Simulation summary

formula & space group & functional & result \\
\hline
orthorhombic WNbB2 & Amm2 & r²SCAN & elastic constant C11 572 GPa; elastic constant C12 191 GPa; elastic constant C13 194 GPa; elastic constant C22 533 GPa; elastic constant C23 206 GPa; elastic constant C33 546 GPa \\
monoclinic Mn6N & C2/m & r²SCAN & elastic constant C44 71.1 GPa; elastic constant C55 64.9 GPa; elastic constant C66 69.7 GPa; elastic constant C15 -8.6 GPa; elastic constant C25 16.4 GPa; elastic constant C35 0.1 GPa \\
orthorhombic ZnRu2B2 & Cmmm & r²SCAN & elastic constant C11 457 GPa; elastic constant C12 194 GPa; elastic constant C13 143 GPa; elastic constant C22 219 GPa; elastic constant C23 135 GPa; elastic constant C33 476 GPa \\
Ca3MnN3 & P63/m & r²SCAN & elastic constant C11 143 GPa; elastic constant C12 62.6 GPa; elastic constant C13 47.5 GPa; elastic constant C33 191 GPa; elastic constant C44 53.8 GPa \\
monoclinic C11H12N2O & P21 & r²SCAN+rVV10 & elastic constant C11 19.7 GPa; elastic constant C12 10.1 GPa; elastic constant C13 8.1 GPa; elastic constant C22 16.5 GPa; elastic constant C23 7.7 GPa; elastic constant C33 31.5 GPa \\
orthorhombic IrSbSe & Pca21 & r²SCAN & elastic constant C44 78.3 GPa; elastic constant C55 75.2 GPa; elastic constant C66 78.5 GPa \\
orthorhombic CrTaB3 & Cmcm & r²SCAN & elastic constant C44 240 GPa; elastic constant C55 255 GPa; elastic constant C66 231 GPa \\
monoclinic InCo2La8 & C2/m & r²SCAN & elastic constant C46 -4.4 GPa \\
tetragonal AgAcOS & P4/nmm & r²SCAN & elastic constant C11 148 GPa; elastic constant C12 47.0 GPa; elastic constant C13 52.1 GPa; elastic constant C33 89.3 GPa; elastic constant C44 33.0 GPa; elastic constant C66 42.4 GPa \\
tetragonal Zr2BaLiF11 & I4/m & r²SCAN & elastic constant C11 136 GPa; elastic constant C12 23.0 GPa; elastic constant C13 39.3 GPa; elastic constant C33 114 GPa; elastic constant C44 21.1 GPa; elastic constant C66 45.9 GPa \\
triclinic C12H32Cl2MgN4O6 & P-1 & r²SCAN+rVV10 & elastic constant C44 5.2 GPa; elastic constant C55 8.2 GPa; elastic constant C66 6.1 GPa; elastic constant C14 0.0 GPa; elastic constant C15 3.6 GPa; elastic constant C16 -1.4 GPa \\
tetragonal GaNi6Si & P4/mmm & r²SCAN & elastic constant C11 322 GPa; elastic constant C12 170 GPa; elastic constant C13 168 GPa; elastic constant C33 323 GPa; elastic constant C44 137 GPa; elastic constant C66 138 GPa \\